{"formula": "a-InGaZnO4 (low density, 5.24 g/cc)", "case": "O atom (bonded to 1 In, 1 Ga and 1 Zn; 3.69 Å from the defect) at interstitial H (charge -1; as H on metal; nearest metals In at 1.8 Å, In at 2.9 Å, Zn at 3.3 Å, In at 3.4 Å and Zn at 3.5 Å)", "xc": "HSE06 on r2SCAN geometries", "remark": "such values missed their lab check; a learned potential made the glass; usually not the lowest form at this charge", "¹⁷O quadrupole coupling C_Q (eQV_zz/h) [MHz]": 4.65}